Simulation summary

According to DFT (PBEsol), GaNi3 [I4/mmm] has a density of 9.222 g/cm³, a mean distance to the nearest neighbour of 2.472 Å, a lattice constant a of 3.634 Å, a lattice constant c of 6.705 Å and a mean distance from the Ni site to its 12 nearest neighbours of 2.504 Å.
At the DFT (PBEsol) level, Ir4Pd4Si3Ge [I4mm] shows a density of 12.60 g/cm³, a mean distance to the nearest neighbour of 2.339 Å, a lattice constant a of 5.409 Å, a lattice constant c of 12.18 Å and a mean distance from the Ir site to its 12 nearest neighbours of 2.704 Å.
At the DFT (r2SCAN) level, MnGeN2 [R-3m] (remark: not the ground state) shows a density of 6.028 g/cm³, a mean distance to the nearest neighbour of 1.914 Å, a lattice constant a of 2.911 Å, a lattice constant c of 17.52 Å and a mean distance from the Ge site to its 2 nearest neighbours of 1.897 Å. Experiment gives MnGeN2 (MgGeN2 type, orthorhombic, Pna21) a density of 5.388 g/cm³ (calculated from unit cell).
At the DFT (r2SCAN) level, Nb3TiS6Se2 [R-3m] shows a density of 4.572 g/cm³, a mean distance to the nearest neighbour of 2.479 Å, a lattice constant a of 7.025 Å, a lattice constant c of 17.26 Å and a mean distance from the Nb site to its 6 nearest neighbours of 2.514 Å.
At the HSE06+D3 level, C6H10BrNPbS2 [P-1] shows a density of 2.872 g/cm³, a mean distance to the nearest neighbour of 1.336 Å, a lattice constant a of 4.486 Å, a lattice constant b of 11.04 Å, a lattice constant c of 11.39 Å and a mean distance from the Br site to its 2 nearest neighbours of 2.981 Å.
According to DFT (PBEsol), HfZnF6 [P-31c] has a density of 5.327 g/cm³, a mean distance to the nearest neighbour of 2.003 Å, a lattice constant a of 5.188 Å, a lattice constant c of 9.571 Å and a mean distance from the Hf site to its 6 nearest neighbours of 2.000 Å.
According to DFT (PBEsol), Al5Ni2RhCo2 [P4mm] has a density of 6.625 g/cm³, a mean distance to the nearest neighbour of 2.474 Å, a lattice constant a of 2.885 Å, a lattice constant c of 14.25 Å and a mean distance from the Rh site to its 14 nearest neighbours of 2.703 Å.
According to DFT (r2SCAN), Ni3Sr4P [Pmm2] has a density of 4.485 g/cm³, a mean distance to the nearest neighbour of 2.631 Å, a lattice constant a of 4.176 Å, a lattice constant b of 4.526 Å, a lattice constant c of 10.92 Å and a mean distance from the Ni site to its first shell of neighbours of 2.766 Å.